First-principles data

1. Cm ScAl3N4(010) on P63/mmc Ti(10-11), which rearranged: r2SCAN+rVV10 (remark: this method missed its lab check) out-of-plane high-frequency dielectric constant of the film 4.80
2. Imm2 Cu2GeTe3(010) on F-43m InAs(110): r2SCAN+rVV10 (remark: this method failed a lab check: work of separation) work of separation (WoS) 1.03 J/m^2
3. LaScO₃/BiLu₀.₇₅Y₀.₂₅O₃ on a (001) LaScO₃ substrate: a dielectric-dependent hybrid + spin-orbit coupling (remark: this method failed a lab check: barrier for electrons) conduction band offset ΔE_c (positive if lower in the first layer) -1.536 eV
4. LuPO₄(110)/LaNbO₄(010) heterostructure: r2SCAN+rVV10 with HSE06 band edges valence band offset ΔE_v (positive if lower in the substrate) -0.19 eV, conduction band offset ΔE_c (positive if lower in the substrate) 2.84 eV
5. Pb(111) on NbB(010) (CrB structure): r2SCAN+rVV10 interfacial cleavage energy 2.68 J/m^2, adhesion energy W_ad (capped at twice the metal's surface energy) 0.93 J/m^2, Young–Dupré contact angle 0 deg, interfacial separation 2.19 Å
6. Pca21 HfO2(100) on R-3m Sb2Te2Se(0001): r2SCAN+rVV10 work of separation (WoS) 0.27 J/m^2, closest atomic contact across the interface 3.12 Å, interface dipole barrier 0.30 eV
7. SnSe(100) (Pnma)/Pr₂O₂S(0001) heterostructure: r2SCAN+rVV10 with HSE06 band edges (remark: 4f levels left out) valence band offset ΔE_v (positive if lower in the substrate) 1.52 eV, conduction band offset ΔE_c (positive if lower in the substrate) -1.37 eV
8. 2D heterostructure MoSeTe/ZnPS₃: r2SCAN+rVV10 with HSE06 band edges (remark: this method failed a lab check: barrier for holes) valence band offset ΔE_v (positive if lower in the top layer) -1.809 eV
9. monoclinic ZrO₂(110)/BaAl₂Te₄(100) heterostructure: r2SCAN+rVV10 with HSE06 band edges valence band offset ΔE_v (positive if lower in the substrate) -0.80 eV, conduction band offset ΔE_c (positive if lower in the substrate) 2.39 eV
10. β-AlGaO₃/β-Al₀.₇₅In₀.₂₅GaO₃ on a (2̄01) β-Ga₂O₃ substrate: a dielectric-dependent hybrid + spin-orbit coupling conduction band offset ΔE_c (positive if lower in the first layer) -0.289 eV, calculated bandgap of the first layer 6.054 eV, calculated bandgap of the second layer 5.527 eV
11. InAlAs (12.5% In)/GaAs on a (001) GaAs substrate: HSE06 + spin-orbit coupling conduction band offset ΔE_c (positive if lower in the first layer) -0.135 eV, valence band offset ΔE_v (positive if lower in the second layer) -0.430 eV, calculated bandgap of the first layer 1.869 eV, calculated bandgap of the second layer 1.304 eV
12. TaN(101̄1) (P6̄2m) deposited on Si₃Ge(112) [diamond structure (110)]: r2SCAN+rVV10 (remark: this method failed a lab check: work of separation) work of separation (WoS) 2.57 J/m^2
13. Ru₂Si(010) deposited on Mo(110): r2SCAN+rVV10 work of separation (WoS) 5.83 J/m^2, closest atomic contact across the interface 2.53 Å, work function difference (film minus the substrate) 0.15 eV
14. amorphous HfO₂–NiZr interface: r2SCAN (remark: a learned potential made the glass; this method failed a lab check: effective work function on HfO₂) eWF 3.647 eV
15. α-Ga₂O₃(0001)/NbS interface: r2SCAN interfacial energy σ 0.41 J/m^2
16. Nb(110) on NiSi(011) (MnP structure): r2SCAN+rVV10 interfacial separation 1.63 Å
17. AlN(0001̄)/HfGe₂ interface: r2SCAN interfacial energy σ 1.58 J/m^2
18. LaAlO3/CaSn0.75Ge0.25O3 on LaAlO3(001): a dielectric-dependent hybrid + spin-orbit coupling (remark: this method failed a lab check: barrier for electrons) conduction band offset ΔE_c (positive if lower in the first layer) -0.947 eV
19. LiTl(110) deposited on Se(101̄0): r2SCAN+rVV10 closest atomic contact across the interface 2.38 Å, interface dipole barrier -1.15 eV
20. Ta₃AlC₂(0001) deposited on CrSb(101̄0): r2SCAN+rVV10 work of separation (WoS) 2.98 J/m^2, closest atomic contact across the interface 2.77 Å, work function difference (film minus the substrate) 0.05 eV
21. ZnSe(100) deposited on Ca₃Ti₂O₇(100): r2SCAN+rVV10 work of separation (WoS) 1.13 J/m^2, closest atomic contact across the interface 1.93 Å, interface dipole barrier 2.20 eV
22. ThTe(100) deposited on InNbO₄(110): r2SCAN+rVV10 (remark: this method failed a lab check: work of separation) work of separation (WoS) 3.84 J/m^2
23. 4H-SiC covered by amorphous Si₀.₈Hf₀.₂O₁.₇₁N₀.₁₉: dielectric-dependent PBE0 (remark: a learned potential made the glass) calculated insulator band gap 7.558 eV
24. Si(110) deposited on HoNiSb(110): r2SCAN+rVV10 work of separation (WoS) 2.23 J/m^2, closest atomic contact across the interface 2.28 Å, interface dipole barrier 1.35 eV
25. Si(111)/Ca₂N interface: r2SCAN with HSE06 band edges (remark: this method failed its lab check) electron barrier height 0.75 eV, hole barrier height 0.37 eV
26. CuS₂(100) deposited on ZnSnSb₂(100): r2SCAN+rVV10 closest atomic contact across the interface 2.38 Å, interface dipole barrier 0.73 eV
27. BAs(110)/La₃In interface: r2SCAN interfacial energy σ -1.28 J/m^2
28. Si(100)/ZrBi interface: r2SCAN with HSE06 band edges (remark: this method failed its lab check) electron barrier height 0.26 eV, hole barrier height 0.86 eV
29. Ag(001) on HfSi(111) (FeB structure): r2SCAN+rVV10 interfacial cleavage energy 2.21 J/m^2, adhesion energy W_ad (capped at twice the metal's surface energy) 2.21 J/m^2, Young–Dupré contact angle 45 deg, interfacial separation 1.50 Å
30. GaN(0001)/PtCoO₂ interface: r2SCAN interfacial energy σ -0.99 J/m^2
31. Al0.125Ga0.875As0.75P0.25/GaAs on GaAs(001): HSE06 + spin-orbit coupling conduction band offset ΔE_c (positive if lower in the first layer) -0.201 eV, valence band offset ΔE_v (positive if lower in the second layer) -0.147 eV, calculated bandgap of the first layer 1.652 eV, calculated bandgap of the second layer 1.304 eV
32. scheelite-structured PbWO₄(101)–Cu₃Au(111) interface: r2SCAN+rVV10 interfacial separation 2.25 Å